Simulation summary

1. bare TiN(100) versus amorphous Al2O3 with 7.2 OH per nm², initial uptake of bis(ethylbenzene)molybdenum after the inhibitor butanal (100 Pa; a full layer wherever it stays), precursor at 10 Pa: transition-state theory on optB88-vdW//r2SCAN+rVV10 (no better than guessing on published processes) (remark: r2SCAN+rVV10 missed its lab check on sticking probabilities; first steps on ideal surfaces, not a film's selectivity; one patch of a glass that a learned potential made; the limits are for a further step that takes 1 s or no time; the slab has a lower form; this approach missed its lab check on selectivity; uptake on Al2O3 is rough; uptake on TiN(100) is rough) lower limit of log10 of the uptake rate on TiN(100) over that on Al2O3 (150 °C) -51.1, lower limit of log10 of the uptake rate on TiN(100) over that on Al2O3 (250 °C) -35.9, lower limit of log10 of the uptake rate on TiN(100) over that on Al2O3 (350 °C) -30.0, upper limit of log10 of the uptake rate on TiN(100) over that on Al2O3 (150 °C) -44.1, upper limit of log10 of the uptake rate on TiN(100) over that on Al2O3 (250 °C) -33.1, upper limit of log10 of the uptake rate on TiN(100) over that on Al2O3 (350 °C) -25.4